DFT results

InSe [Pmmn], Pb substituting for In (6-fold site), 1 in 12 / r2SCAN / substitutional energy: 0.05 eV
tetragonal BaZn2Ga6 [P4/mmm], Al-on-Ga substitution (AlGa) (10-fold site), 1/24 substitution / PBEsol / substitutional energy: -0.05 eV
triclinic Hf3Ta4C7 [P-1], W-on-Hf substitution (WHf) (site 2 of 2), 1/6 substitution / HSE06 (remark: doubtful: it includes the strain energy of another functional's geometry) / substitutional energy: 2.88 eV
monoclinic silicon diselenide (SiSe2) [P21/c], W-on-Si substitution (WSi) (site 2 of 2), 1/8 substitution / r²SCAN+D3(BJ) / substitutional energy: 2.40 eV
monoclinic Pd5Au6 [C2/m], Cd-on-Pd substitution (CdPd) (next to 6 Au and 6 Pd), 1/15 substitution / PBEsol / substitutional energy: -0.91 eV
trigonal Ag5Cu [P-3m1], Li-on-Cu substitution (LiCu), 1/4 substitution / TM (remark: doubtful: it includes the strain energy of another functional's geometry) / substitutional energy: -0.53 eV
monoclinic Ba2Pd5B4 [C2/m], C-on-B substitution (CB) (9-fold site), 1/12 substitution / r2SCAN / substitutional energy: 0.65 eV
cubic Pd2AuBi [Fm-3m], Si-on-Bi substitution (SiBi), 1/8 substitution / PET-MAD-S 1.6 (machine-learned potential) / substitutional energy: -0.57 eV
cubic Ba3GeO5 [P-43m], Na-on-Ba substitution (NaBa), 1/12 substitution / PET-OMat-S (machine-learned potential) / substitutional energy: 3.18 eV
trigonal diiron silicide (Fe2Si) [P-3m1], Cu-on-Fe substitution (CuFe) (next to 3 Fe and 5 Si), 1/24 substitution / HSE06 (remark: doubtful: it includes the strain energy of another functional's geometry) / substitutional energy: -0.26 eV
triclinic Zr2IrP [P-1], Nb-on-Zr substitution (NbZr) (next to 3 Ir and 4 P), 1/16 substitution / optPBE-vdW (remark: doubtful: it includes the strain energy of another functional's geometry) / substitutional energy: 1.01 eV
monoclinic hafnium triselenide (HfSe3) [P21/m], Rh-on-Hf substitution (RhHf), 1/8 substitution / MACE-MPA-0+D3(BJ) (machine-learned potential) / substitutional energy: 4.30 eV